formula; symmetry; theory; theoretical band gap [eV]
YGa3; Pm-3m; HSE06; 0.00